{"compound": "amorphous-phase InGaZnO4", "system": "Ga atom (neighbours O at 1.81, 1.84, 1.85 and 1.89 Å; nearest metal Ga at 2.92 Å; 4.47 Å from the defect) at an O vacancy (charge +1; the missing O was bonded to 1 Ga and 2 Zn; nearest metals Zn at 1.8 Å, Ga at 1.8 Å, Zn at 2.3 Å, Zn at 2.6 Å and Zn at 3.2 Å)", "method": "LAK on r²SCAN geometries", "remark": "not checked against measurements; a learned potential made the glass; it may ionize in a larger cell; the isotropic part lacks core polarization; this form is never the stable one in HSE06", "Ga-69 isotropic HFCC [MHz]": 92.0, "principal hyperfine parameter Aii(⁶⁹Ga), smallest by absolute value [MHz]": 89.0, "intermediate-magnitude principal value of the ⁶⁹Ga hyperfine tensor [MHz]": 89.0, "⁶⁹Ga HFC tensor principal value of greatest magnitude [MHz]": 99.0}